Computed values

Si(001)-2×1 with adsorbed H on all spectator sites, band of the symmetric Ge-H stretch of GeH3 bonded to Ge (one mode per cell) at the reacting site after the step GeH4(g) → GeH3* + H* (at the two atoms of one dimer (bare Ge and bare Ge)), 2.4 nm² surface cell; PBEsol (remark: the product may have lower forms); mean bond length ⟨r⟩ of the stretching bonds: 1.537 angstrom
(101)-oriented alpha-cristobalite SiO2 with 4.9 surface NH2 sites per nm², band of the C-H stretch of CH3 bonded to N (mixed with the antisymmetric C-H stretch of CH3 bonded to C; the higher in wavenumber of 2 such; 2 modes per cell) at the reacting site after the step N-H* + Hf(NEtMe)4 → N-Hf(NEtMe)3* + HNEtMe, 1.6 nm² surface cell; rev-vdW-DF2 (remark: one of several forms of this termination; the product may have lower forms); mean bond length ⟨r⟩ of the stretching bonds: 1.101 angstrom